DFT results

near-interface As_Si defect on a Si DB site (three N neighbors) in the SiO2/Si3N4 stack, 2.0 Å into the amorphous Si3N4 from interface 1
functional: HISS
remark: one site in one model; a metastable level in HSE06; the defect moves or rebonds away from this site; the same calculation in HSE06 missed its lab check
transition level above valence band of amorphous Si3N4 (-1/-2): 3.69 eV